## SnIn11 (space group P6/mmm, No. 191)
r2SCAN results
free-carrier plasma energy without interband screening: 8.40 eV
minimum unscreened plasma energy over polarizations: 7.78 eV
lowest plasmon energy: 11.20 eV
−Re(ε)/Im(ε) at a wavelength of 633 nm: 2.7
fraction of incident sunlight absorbed by an opaque specimen: 9 %
daylight transmittance of a 10 nm film: 14 %

## ZnAgTi2 (space group P4/mmm, No. 123)
r2SCAN results
free-carrier plasma energy without interband screening: 4.51 eV
minimum unscreened plasma energy over polarizations: 3.34 eV
lowest plasmon energy: 13.14 eV
fraction of incident sunlight absorbed by an opaque specimen: 42 %
daylight transmittance of a 10 nm film: 25 %
energy width ΔE of the hyperbolic window: 0.00 eV

## In8NiMg2 (space group P4/mmm, No. 123)
r2SCAN results
free-carrier plasma energy without interband screening: 6.91 eV
minimum unscreened plasma energy over polarizations: 6.25 eV
lowest plasmon energy: 11.58 eV
−Re(ε)/Im(ε) at a wavelength of 633 nm: 1.4
fraction of incident sunlight absorbed by an opaque specimen: 16 %
daylight transmittance of a 10 nm film: 14 %

## Co4Hf4Si7 (space group I4/mmm, No. 139)
r2SCAN results
free-carrier plasma energy without interband screening: 2.19 eV
minimum unscreened plasma energy over polarizations: 1.72 eV
fraction of incident sunlight absorbed by an opaque specimen: 48 %
daylight transmittance of a 10 nm film: 29 %
mean interband ε″ (800–2500 nm): 38

## SrP2 (space group P21/m, No. 11)
r2SCAN results
free-carrier plasma energy without interband screening: 2.84 eV
minimum unscreened plasma energy over polarizations: 1.65 eV
lowest plasmon energy: 14.18 eV
fraction of incident sunlight absorbed by an opaque specimen: 66 %
daylight transmittance of a 10 nm film: 63 %
energy width ΔE of the hyperbolic window: 0.00 eV

## Ga3SrBa3 (space group P63/mmc, No. 194)
r2SCAN results
free-carrier plasma energy without interband screening: 1.97 eV
lowest plasmon energy: 9.43 eV
fraction of incident sunlight absorbed by an opaque specimen: 50 %
daylight transmittance of a 10 nm film: 26 %
energy width ΔE of the hyperbolic window: 0.00 eV
mean interband ε″ (800–2500 nm): 19

## ZrNbAl2 (space group P4/mmm)
r2SCAN results
free-carrier plasma energy without interband screening: 5.60 eV
minimum unscreened plasma energy over polarizations: 5.54 eV
lowest plasmon energy: 17.04 eV
−Re(ε)/Im(ε) at a wavelength of 633 nm: 0.21
fraction of incident sunlight absorbed by an opaque specimen: 40 %
daylight transmittance of a 10 nm film: 32 %

## Zn3Mo (space group Pm-3m, No. 221)
r2SCAN results
free-carrier plasma energy without interband screening: 4.02 eV
lowest plasmon energy: 15.49 eV
fraction of incident sunlight absorbed by an opaque specimen: 56 %
daylight transmittance of a 10 nm film: 31 %
mean interband ε″ (800–2500 nm): 11

## BiSnIn14 (space group P4/mmm, No. 123)
r2SCAN results
free-carrier plasma energy without interband screening: 7.53 eV
minimum unscreened plasma energy over polarizations: 7.23 eV
lowest plasmon energy: 11.20 eV
−Re(ε)/Im(ε) at a wavelength of 633 nm: 1.9
fraction of incident sunlight absorbed by an opaque specimen: 12 %
daylight transmittance of a 10 nm film: 14 %

## AlInMo4C2 (space group P-6m2, No. 187)
r2SCAN results
free-carrier plasma energy without interband screening: 4.66 eV
minimum unscreened plasma energy over polarizations: 1.66 eV
lowest plasmon energy: 19.25 eV
fraction of incident sunlight absorbed by an opaque specimen: 45 %
daylight transmittance of a 10 nm film: 35 %
energy width ΔE of the hyperbolic window: 0.00 eV

## Y5Pt2As (space group I4/mcm)
r2SCAN results
free-carrier plasma energy without interband screening: 2.07 eV
lowest plasmon energy: 13.44 eV
−Re(ε)/Im(ε) at a wavelength of 633 nm: 0.16
fraction of incident sunlight absorbed by an opaque specimen: 48 %
daylight transmittance of a 10 nm film: 39 %
energy width ΔE of the hyperbolic window: 0.00 eV

## Sn4Pt2Ba3 (space group C2/m, No. 12)
r2SCAN results
free-carrier plasma energy without interband screening: 3.01 eV
minimum unscreened plasma energy over polarizations: 0.96 eV
lowest plasmon energy: 10.77 eV
−Re(ε)/Im(ε) at a wavelength of 633 nm: 0.09
fraction of incident sunlight absorbed by an opaque specimen: 53 %
daylight transmittance of a 10 nm film: 46 %